Simulation summary

At the LDA level, a neutral vacant aluminum site (Vac_{Al}) (site 1 of 4) in rhombohedral Al4CuNi2 (R3m, #160) (periodic cell with 28 atoms) shows an electronic DOS in a window of about ±0.4 eV centered on the Fermi energy of 0.512 states/eV per atom. At the r2SCAN-L level, the neutral oxygen interstitial (O_{i}) in cubic MgNY3 (Pm-3m, #221) (periodic cell with 40 atoms) shows an electronic DOS in a window of about ±0.4 eV centered on the Fermi energy of 0.764 states/eV per atom.